DFT results

PBEsol ΔSCF on r²SCAN+rVV10 geometries run on bare (110)-oriented tungsten surface, S atom (in CH3S; bonded to C, and to 3 W of the surface) of reacted MeSH (split into CH3S (on W) and H (on W)), surface coverage 0.88 nm⁻² (remark: its lab check passed, but had no case like this; other products may be lower) finished: Fermi-referenced S 2p3/2 XPS binding energy calibrated to a single measured peak = 163.13 eV
r²SCAN ΔSCF on r²SCAN+rVV10 geometries run on bare (0001)-oriented ruthenium surface, S atom (in OS; bonded to O, and to 2 Ru of the surface) of reacted SOCl2 (split into OS (on Ru) and 2 × Cl (on Ru)), surface coverage 0.99 nm⁻² (remark: other products may be lower) finished: Fermi-referenced S 2p3/2 XPS binding energy calibrated to a single measured peak = 162.78 eV